Computed values

- α-cristobalite SiO2(101) surface with 4.9 single silanol groups per nm², band of the bend of OH bonded to Si (mixed with the Si-O stretch of OH bonded to Si; motion of the slab's own bonds; the higher in wavenumber of 2 such; one mode per cell) at the reacting site before the step O-HfCl3* + O → O-HfOCl2* + Cl (earlier: HfCl4 binds at O-H and loses Cl as HCl), 1.6 nm² cell: DFT-PBEsol (remark: not checked against measurements) IR intensity per cell from the dynamic dipole normal to the surface 2.1 km/mol